| formula | symmetry | system | functional | result |
|---|---|---|---|---|
| Cd3Hg2SeTe4 | Imm2 | (100) surface, 4.6 Å film | PBEsol+D3(BJ) | ionization energy 5.26 eV |
| MoMnInScO6 | R3 | - | rSCAN | density of states within about 0.4 eV of the Fermi level 0.290 states/eV per atom; spin polarisation near the Fermi level 100 %; largest spin moment on one atom 4.386 μB |
| W4Ti | I4/m | - | BLYP | density of states within about 0.2 eV of the Fermi level 0.563 states/eV per atom |
| Ni2PO5 | Fddd | neutral Ni-on-P antisite, 32-atom cell | DFT-HSE06 | density of states within about 0.4 eV of the Fermi level 0.070 states/eV per atom; spin polarisation near the Fermi level 33.61 %; net spin moment of the cell 2.999 μB; largest spin moment on one atom 1.778 μB |
| Hf3TiIn2Al2 | I4mm | - | r²SCAN+rVV10+SOC | formation energy -0.35 eV per atom |
| In5Te6 | C2/m | - | vdW-DF2 | density of states within about 0.4 eV of the Fermi level 0.285 states/eV per atom |
| Pb5SnS5Se | P3m1 | - | DFT (LDA) | theoretical widest gap near the Fermi level 0.223 eV; theoretical gap between filled and empty levels 0.223 eV |
| PdNb2 | Fmmm | substitutional W impurity at the Nb site, 1 in 18 | DFT-HSE06 | substitution energy 0.42 eV |